* B2 AlIr in Pm-3m: GGA-PBEsol cell parameter a 2.991 Å, D_calc 13.61 g/cm3, mean nearest-neighbour (NN) spacing 2.590 Å, mean Al–neighbor distance (8 nearest neighbors) 2.590 Å [measured: a = 2.985 Å (B2), density = 13.709 g/cm³ (X-ray)]
* LaLuO3 in Pnma: r²SCAN cell parameter a 6.009 Å, length of lattice vector b 8.372 Å, unit-cell edge length c 5.818 Å, D_calc 8.213 g/cm3, mean nearest-neighbour (NN) spacing 2.238 Å, minimum first-shell distance around O 2.198 Å
* SrCaPt2Ga in Imm2, -1% biaxial strain in the (010) plane: r²SCAN cell parameter a 4.202 Å, length of lattice vector b 5.752 Å, unit-cell edge length c 9.151 Å, D_calc 8.822 g/cm3, mean nearest-neighbour (NN) spacing 2.772 Å, minimum first-shell distance around Ca 3.084 Å
* As6 Ba1 Sr8 in R-3, No. 148: GGA-PBEsol cell parameter a 9.081 Å, unit-cell edge length c 20.22 Å, D_calc 4.442 g/cm3, mean nearest-neighbour (NN) spacing 3.127 Å
* RbBrF2 in P63/mmc, -2% biaxial strain in the (0001) plane: HSE cell parameter a 4.500 Å, unit-cell edge length c 12.48 Å, D_calc 3.085 g/cm3, mean nearest-neighbour (NN) spacing 2.183 Å, minimum first-shell distance around Br 1.962 Å, maximum distance from Br to its first-shell neighbors 1.962 Å
* Fe2 Hf1 Mn2 Si4 Zr1 in C222, No. 21: r²SCAN cell parameter a 5.211 Å, length of lattice vector b 10.51 Å, unit-cell edge length c 5.213 Å, D_calc 7.019 g/cm3, mean nearest-neighbour (NN) spacing 2.435 Å, mean Fe–neighbor distance (4 nearest neighbors) 2.362 Å
* Al2 As3 In2 Sb1 in Cm, No. 8: r²SCAN cell parameter a 14.01 Å, length of lattice vector b 4.255 Å, unit-cell edge length c 7.364 Å, D_calc 4.838 g/cm3, mean nearest-neighbour (NN) spacing 2.529 Å, lattice parameter β (conventional cell) 99.78 °
* BeHgMg2S4 in R3m: r²SCAN cell parameter a 3.885 Å, unit-cell edge length c 39.11 Å, D_calc 3.766 g/cm3, mean nearest-neighbour (NN) spacing 2.331 Å
* Ag1 Pd1 in P-6m2, No. 187: r²SCAN cell parameter a 2.817 Å, unit-cell edge length c 4.653 Å, D_calc 11.13 g/cm3, mean nearest-neighbour (NN) spacing 2.817 Å
* Ag2CuSbTe4 in I-42m: r²SCAN cell parameter a 6.230 Å, unit-cell edge length c 12.91 Å, D_calc 6.042 g/cm3, mean nearest-neighbour (NN) spacing 2.656 Å
* Bi1 Ga1 O6 S1 in P312, No. 149: r²SCAN cell parameter a 4.878 Å, unit-cell edge length c 4.922 Å, D_calc 6.659 g/cm3, mean nearest-neighbour (NN) spacing 1.790 Å
* Cs2Cd2SPo2 in C2/m: HSE cell parameter a 15.06 Å, length of lattice vector b 4.779 Å, unit-cell edge length c 9.217 Å, D_calc 5.531 g/cm3, mean nearest-neighbour (NN) spacing 2.905 Å, lattice parameter β (conventional cell) 121.6 °